Al4Cu2WNb2 (space group Cm) was studied in r²SCAN, where its average distance d_avg from W to the 14 nearest atoms equals 2.801 Å and its average distance d_avg from Nb to the 14 nearest atoms equals 2.893 Å.